DFT results

Formula	Space group	System	Theory	Remark	Result
atomic O adsorbed on Al-terminated γ-TiAl(110) precovered with 17.5 Al per nm²	-	supercell area of 1.37 nm²	rev-vdW-DF2	-	d(O_ads–Al_surf), shortest 1.75 angstrom
the aqueous cleavage of the Si-Br bond of Si(SiH3)3-Br (a cluster model of silicon after a halogen's etch) by acid hydrolysis with H3O⁺	-	4 further explicit waters, etchant at 1 mol/L, associative path	LC-ωPBE-D3(BJ)/SMD//B3LYP-D4	this method missed its lab check; no saddle was found, so a constrained structure stands in for it; probably too high, as the hydronium must stay beside the bond	ΔG of TS1 for Si-O bond formation at 25 °C with respect to the separate reactants 48.9 kJ mol⁻¹
Si at the Σ19 (331)[1-10] symmetric tilt grain boundary in fcc Al	-	most stable site, one solute atom per 0.87 nm²	r²SCAN	-	minimum Si-Al distance from the solute 2.54 angstrom; Voronoi volume V_V of solute Si 16.1 Å3
antipolar Pbca-ZrO2 with 6.25% of the host cations replaced by scandium and 6.25% by vanadium	-	zero external stress, random alloy modelled by one Zr28Sc2V2O64 SQS	HSE06 on r2SCAN+rVV10 geometries	not checked against measurements	calculated energy gap (counting any defect levels) 3.21 eV
AlAs	F-43m	under a constant hydrostatic tension of 2 GPa, in shear on (111) along [11-2], other stresses relaxed, stress and strain counted from the hydrostatic state	r²SCAN	-	interatomic distance of the most elongated Al-As neighbor pair at 0% applied shear strain 2.480 angstrom; interatomic distance of the most elongated Al-As neighbor pair at 1.4% applied shear strain 2.481 angstrom; interatomic distance of the most elongated Al-As neighbor pair at 3.5% applied shear strain 2.481 angstrom; interatomic distance of the most elongated Al-As neighbor pair at 7% applied shear strain 2.485 angstrom; interatomic distance of the most elongated Al-As neighbor pair at 10.5% applied shear strain 2.489 angstrom; interatomic distance of the most elongated Al-As neighbor pair at 14% applied shear strain 2.495 angstrom
clean m-HfO2(-111)	-	Si atom (bonded to 4 F, and to O of the surface) of intact adsorbed SiF4, areal coverage of 0.76 per square nanometer	r2SCAN ΔSCF on r2SCAN+rVV10 geometries	not checked against measurements; at best metastable, as a reacted form is lower	Si 2p3/2 BE shift from Si with 4 bonded F neighbors in SiF4 vapor -2.94 eV; Si 2p3/2 initial-state shift vs. Si bound to 4 F in SiF4(g) -0.90 eV; final-state term of ΔBE(Si 2p3/2) vs. gas-phase SiF4 (reference Si bonded to 4 F) -2.04 eV
Y2O3(111) (bixbyite, hydroxylated, bridging OH: 3.1 nm⁻²)	-	surface Y atom (bonded to 5 O, and to O of the adsorbate; 1.5 Å below the adsorbate-free surface's top heavy atom; one of 2 alike) beside reacted acetic acid (split into C2H3O2 (on Y) and H (on O)), areal coverage of 0.52 per square nanometer	r2SCAN on r2SCAN+rVV10 geometries	other products may be lower	ground-state partial charge on Y from Bader analysis 2.23 e; Bader charge of Y with the core hole (hole charge included) 2.55 e
non-crystalline In–Ga–Zn oxide with [In]:[Ga]:[Zn] = 1:4:1	-	In atom (with a share of the trapped electrons; neighbours O at 2.09, 2.14, 2.31 and 2.47 Å; nearest metal Ga at 2.91 Å; 2.96 Å from the defect) at interstitial H (charge -1; as a hydroxyl; nearest metals Ga at 2.4 Å, In at 2.4 Å, Ga at 2.5 Å, Zn at 2.6 Å and Ga at 2.7 Å)	LAK ΔSCF on r2SCAN geometries	not checked against measurements; a learned potential made the glass; metals trap two of the electrons, and in HSE06 such forms are almost never as stable as charge +1; without the cell's charged background, about 0.2 eV higher per unit of positive charge	In 3d core-level shift (CLS) from the mean In binding energy in the pristine film -0.30 eV
AlNi3	Pm-3m, #221	aluminum atoms randomly occupying nickel lattice sites, 8% Ni-site defects, equivalent to 5.8 in every 100 lattice sites, spins initialized ferromagnetically	PBEsol	-	root-mean-square displacement of atoms from their ideal lattice positions 0.10 angstrom; maximum principal strain of any cell against the equal-volume ideal crystal, uncertainty up to 2 percentage points 1.1 %
substitutionally In-doped Zn2SnO4 (P4122) (6.25% of Zn sites, 1.5×10²¹ cm⁻³)	-	neutral dopant in a periodic supercell, site coordinated by 6 O, undoped r2SCAN lattice parameters, site symmetry 2, without SOC	TASK on r2SCAN geometries	not checked against measurements; another form is close in energy, and other methods may prefer it	doped-to-undoped band velocity ratio at the Fermi surface, corrected for supercell band folding 1.01; fraction of spectral weight remaining in the unfolded band at the Fermi surface (FS) 99 %; In band character at E_F 2.8 %; percentage contribution of the replaced atom to the undoped band at the Fermi level 0.9 %
GaN	-	Li_{Ga}–Mn_{Ga} pair, charge -2, spin 2, about Cs symmetry, nucleus: N with 1 Mn at 1.85 Å, 2 Ga at 1.89 Å and 1 Li at 2.16 Å, 1.85 Å from the atom with the most spin	DD-PBE0 on HSE06 geometries	-	isotropic part of the nitrogen-14 hyperfine tensor 0.47 MHz; ¹⁴N dipolar HFCC A_dip (A∥ = A_iso + 2A_dip) -2.66 MHz; ¹⁴N quadrupole coupling constant e²qQ/h -1.50 MHz; local spin population from Voronoi analysis -0.089 electrons
acac loss from adsorbed SiCl2OC(CH3)(CHC(CH3)(O)), giving acac* + SiCl2*, on Co/Si-terminated CoSi2(110)	-	acac: acetylacetonate	harmonic transition-state theory on r2SCAN+rVV10//rev-vdW-DF2	the same calculation in rev-vdW-DF2 missed its lab check on barriers	log₁₀ of the forward rate constant k_f (s⁻¹) at 200 °C 7.0; log₁₀ of the forward rate constant k_f (s⁻¹) at 300 °C 8.1; log₁₀ of the forward rate constant k_f (s⁻¹) at 400 °C 8.8; log10 of the backward rate constant in site⁻¹ s⁻¹ at 300 °C and unit coverages 9.9
ZrSi2	Cmcm, #63	freestanding 1.19 nm thick membrane with (110) surface orientation, made, 20 atomic planes thick, silicon outermost on each side, initially 0.37 Å from the silicon plane beneath, conduction along [001] at 300 K	r²SCAN	not checked against measurements	ballistic electrical conductance per unit transverse length 3.94 G₀/nm; Sharvin conductance per unit cross section G_Sh/A 0.256 ×10¹⁵ S/m²; area-normalized ballistic conductance relative to bulk 0.683; (σ/τ)/(σ/τ)_bulk at equal constant τ 0.378
B(CH2)(CH3)2 + NH3 abstraction channel of the gas-phase B(CH3)3 + NH2 reaction	-	-	transition-state theory with Eckart tunneling on PBE0-D3(BJ)//ωB97X-D3(BJ)	-	decadic logarithm of the reaction rate constant in cm³ per molecule per second at 100 °C in the high-pressure limit -13.8; decadic logarithm of the reaction rate constant in cm³ per molecule per second at 200 °C in the high-pressure limit -13.6; decadic logarithm of the reaction rate constant in cm³ per molecule per second at 300 °C in the high-pressure limit -13.4; decadic logarithm of the reaction rate constant in cm³ per molecule per second at 400 °C in the high-pressure limit -13.3
single-layer MoS2 with an amorphous HfO2 overlayer	-	O vacancy (charge +2; 1.1 Å into the amorphous HfO2 from the interface; nearest its centre are O at 1.1 Å, Hf at 1.9 Å and Hf at 2.5 Å) in a stack	PBEsol on HSE06+D3(BJ) geometries	atoms' shifts narrowly missed their lab check; one small model of the interface; the defect has rebonded away from its first site	Hf 4f ΔBE due to the defect (initial state, single atom, r = 3.0 Å from the defect centre) 0.62 eV; O 1s ΔBE due to the defect (initial state, single atom, r = 3.1 Å from the defect centre) 0.59 eV; O 1s ΔBE due to the defect (initial state, single atom, r = 3.2 Å from the defect centre) 0.37 eV; O 1s ΔBE due to the defect (initial state, single atom, r = 3.3 Å from the defect centre) 0.27 eV; S 2p ΔBE due to the defect (initial state, single atom, r = 3.3 Å from the defect centre) 0.22 eV; S 2p ΔBE due to the defect (initial state, single atom, r = 3.4 Å from the defect centre) 0.28 eV
amorphous GaZnO_x (Ga/Zn = 2/1)	-	O atom (bonded to 1 Ga and 3 Zn; 3.66 Å from the defect) at an O vacancy holding one H (charge -1; as H on metal; the missing O was bonded to 2 Ga and 2 Zn; nearest metals Ga at 1.8 Å, Zn at 2.1 Å, Zn at 2.1 Å, Ga at 2.4 Å and Ga at 3.3 Å)	LAK on r2SCAN geometries	such values missed their lab check; a learned potential made the glass; metals trap two of the electrons; includes a lasting rearrangement of the glass	C_Q(¹⁷O) -3.88 MHz